First-principles data

The (11-20) surface of CuAlF6 (R-3) (9.7 Å film) was studied in LDA+U, where its ionization energy equals 10.2 eV.
A zinc dopant on a gallium site (next to 1 In, 1 S and 2 Se) in a sheet of ordered In₀.₂₅Ga₀.₇₅Se₀.₇₅S₀.₂₅ (sublattice concentration 1/12) was studied in DFT (PBEsol) (remark: doubtful), where its electron affinity equals 5.5 eV.
A neutral aluminum antisite on the nickel site (next to 6 Al and 3 Hf) in orthorhombic YHfNi₂Al₄ (Amm2) (32-atom supercell, elemental reference states) was studied in r2SCAN+rVV10, where its defect formation energy equals 1.8 eV.
Within DFT (PBEsol), tetragonal YScAuAg (P4mm) is found to have an energy of formation of -0.6 eV/atom.